Calculated properties

When Sn substituting for In in Au3AgIn (P3m1) (1 in 6) is calculated with SevenNet-0 (machine-learned potential), the substitutional energy is 0.13 eV.
We ran PET-OMat-S (machine-learned potential) on Y on the Sr site in SrAl4 (I4/mmm) (site fraction 1/5) and found that its substitutional energy is 0.07 eV.
When In on the Pd site in PtPdSi (C2/m) (site fraction 1/8) is calculated with DFT-PBEsol, the substitutional energy is 2.44 eV.
We ran DFT-r2SCAN on Sb substituting for Si in zinc-blende SiGe (F-43m) (1 in 27) and found that its substitutional energy is 1.07 eV.
We ran revPBE on Sn on the Bi site in rhombohedral BFO (site fraction 1/6) (remark: doubtful: it includes the strain energy of another functional's geometry) and found that its substitutional energy is 0.20 eV.
We ran SevenNet-0 (machine-learned potential) on Co on the Fe site in zinc-blende iron mononitride (site fraction 1/16) and found that its substitutional energy is 0.31 eV.
We ran DFT-PBEsol on Sn on the Al site (next to 8 Al and 4 Mo) in NbMoAl6 (P4/mmm) (site fraction 1/24) (remark: doubtful: it includes the strain energy of another functional's geometry) and found that its substitutional energy is 1.44 eV.
We ran DFT-PBEsol on Cd on the Ag site in CoAgAl (P3m1) (site fraction 1/9) and found that its substitutional energy is -0.08 eV.